Computed values

According to PW91, a sheet of NaGaO2 (remark: doubtful) has an E_vac − E_CBM of 1.29 eV.